Simulation summary

rhombohedral AlRhSr2 (R3m, no. 160) was studied in DFT (LDA), where its stiffness matrix element C13 equals 18.45 GPa, its stiffness matrix element C33 equals 35.68 GPa, its stiffness matrix element C44 equals 4.64 GPa, its Voigt-Reuss-Hill Poisson ratio ν_VRH equals 0.421, its polycrystalline longitudinal sound velocity equals 3.138 km s⁻¹ and its transverse elastic wave velocity in the polycrystal equals 1.156 km s⁻¹.
Within rev-vdW-DF2, AlInSe3 (R3m) is found to have a stiffness matrix element C13 of 15.15 GPa, a stiffness matrix element C33 of 44.29 GPa, a stiffness matrix element C44 of 11.59 GPa and a Voigt-Reuss-Hill Poisson ratio ν_VRH of 0.286.
NbMnPd6 (P4/mmm) was studied in DFT-PBEsol, where its stiffness matrix element C13 equals 161.4 GPa, its stiffness matrix element C33 equals 293.3 GPa, its stiffness matrix element C44 equals 125.2 GPa, its largest atomic spin magnetic moment equals 4.053 Bohr magnetons, its Voigt-Reuss-Hill Poisson ratio ν_VRH equals 0.302 and its polycrystalline longitudinal sound velocity equals 5.407 km s⁻¹.
Within DFT-PBEsol, Li2MgZnN2 (R3m) is found to have a stiffness matrix element C13 of 63.98 GPa, a stiffness matrix element C33 of 203.0 GPa, a stiffness matrix element C44 of 103.5 GPa, a Voigt-Reuss-Hill Poisson ratio ν_VRH of 0.192, a polycrystalline longitudinal sound velocity of 7.843 km s⁻¹ and a transverse elastic wave velocity in the polycrystal of 4.845 km s⁻¹.
Within DFT (r2SCAN), tetragonal GaN (gallium nitride) (P4_2/mnm, no. 136) is found to have a stiffness matrix element C13 of 121.5 GPa, a stiffness matrix element C33 of 393.4 GPa, a stiffness matrix element C44 of 90.77 GPa, a Voigt-Reuss-Hill Poisson ratio ν_VRH of 0.293, a Vickers hardness (empirical model) of 13.41 GPa and a polycrystalline longitudinal sound velocity of 7.223 km s⁻¹. Experimentally, GaN (P63mc) has a Poisson's ratio of 0.18 (single crystal, 298 K). Experimentally, GaN (wurtzite, P63mc) has a nanoindentation hardness of 15.5 GPa (300 K) and a longitudinal speed of sound of 8 km/s.
Within DFT (r2SCAN), tetragonal AlZnY2 (P4/mmm, no. 123) is found to have a stiffness matrix element C13 of 52.70 GPa, a stiffness matrix element C33 of 100.0 GPa, a stiffness matrix element C44 of 64.61 GPa, a Voigt-Reuss-Hill Poisson ratio ν_VRH of 0.235, a polycrystalline longitudinal sound velocity of 5.045 km s⁻¹ and a transverse elastic wave velocity in the polycrystal of 2.970 km s⁻¹.
Within DFT-PBEsol, tetragonal ScCd2CuTe4 (I-42m, no. 121) is found to have a stiffness matrix element C13 of 41.67 GPa, a stiffness matrix element C33 of 53.91 GPa, a stiffness matrix element C44 of 14.90 GPa, a Voigt-Reuss-Hill Poisson ratio ν_VRH of 0.390, a polycrystalline longitudinal sound velocity of 3.331 km s⁻¹ and a transverse elastic wave velocity in the polycrystal of 1.412 km s⁻¹.
trigonal InZnKCl6 (P312, no. 149) was studied in DFT (r2SCAN), where its stiffness matrix element C13 equals 14.00 GPa, its stiffness matrix element C33 equals 18.43 GPa, its stiffness matrix element C44 equals 8.99 GPa, its Voigt-Reuss-Hill Poisson ratio ν_VRH equals 0.312, its polycrystalline longitudinal sound velocity equals 3.373 km s⁻¹ and its transverse elastic wave velocity in the polycrystal equals 1.763 km s⁻¹.
Within DFT-PBEsol, trigonal ordered Cd0.25Mg0.5Zn0.25S (P3m1, no. 156) is found to have a stiffness matrix element C13 of 44.59 GPa, a stiffness matrix element C33 of 106.7 GPa, a stiffness matrix element C44 of 16.61 GPa, a Voigt-Reuss-Hill Poisson ratio ν_VRH of 0.357, a polycrystalline longitudinal sound velocity of 5.199 km s⁻¹ and a transverse elastic wave velocity in the polycrystal of 2.451 km s⁻¹.
Within DFT-PBEsol, hexagonal Ga2Lu (P6/mmm, no. 191) is found to have a stiffness matrix element C13 of 70.10 GPa, a stiffness matrix element C33 of 90.87 GPa, a stiffness matrix element C44 of 79.88 GPa, a Voigt-Reuss-Hill Poisson ratio ν_VRH of 0.248, a polycrystalline longitudinal sound velocity of 4.046 km s⁻¹ and a transverse elastic wave velocity in the polycrystal of 2.343 km s⁻¹.
Within DFT (r2SCAN), trigonal Au2Se (P-3m1, no. 164) is found to have a stiffness matrix element C13 of 105.3 GPa, a stiffness matrix element C33 of 131.3 GPa, a stiffness matrix element C44 of 47.00 GPa, a Voigt-Reuss-Hill Poisson ratio ν_VRH of 0.398, a polycrystalline longitudinal sound velocity of 3.262 km s⁻¹ and a transverse elastic wave velocity in the polycrystal of 1.342 km s⁻¹.
tetragonal InZn2Gd2 (P4/mbm, no. 127) was studied in DFT (r2SCAN), where its stiffness matrix element C13 equals 52.10 GPa, its stiffness matrix element C33 equals 95.70 GPa, its stiffness matrix element C44 equals 46.51 GPa, its largest atomic spin magnetic moment equals 7.317 Bohr magnetons, its Voigt-Reuss-Hill Poisson ratio ν_VRH equals 0.262 and its polycrystalline longitudinal sound velocity equals 3.786 km s⁻¹.